CuIn₃P₂Se₂ (space group P4̄m2, no. 115) | DFT-LDA | elastic modulus C44: 38.02 GPa | polycrystalline Poisson's ratio ν (Hill average): 0.324 | longitudinal sound velocity vl (polycrystalline): 4.461 km/s | polycrystalline transverse sound velocity: 2.276 km/s | Debye temperature ΘD from the average sound velocity: 263.3 K
In₅AlP₆ (space group P4̄m2, no. 115) | GFN1-xTB (tight binding) | elastic modulus C44: 34.70 GPa | polycrystalline Poisson's ratio ν (Hill average): 0.329 | Vickers hardness HV from an empirical formula: 4.032 GPa | longitudinal sound velocity vl (polycrystalline): 4.960 km/s | polycrystalline transverse sound velocity: 2.505 km/s | Debye temperature ΘD from the average sound velocity: 283.8 K